Simulation summary

* Li₂C₂O₄ (P2₁/c): r2SCAN+rVV10 ρ 2.28 g/cm3, energy relative to competing phases 53 meV atom⁻¹, atomization energy per atom 5.50 eV atom⁻¹
* Ti6AuGa (Pm-3): r2SCAN ρ 7.04 g/cm3, energy relative to competing phases 0 meV atom⁻¹, atomization energy per atom 4.66 eV atom⁻¹, density of states at the Fermi energy 1.00 per eV per atom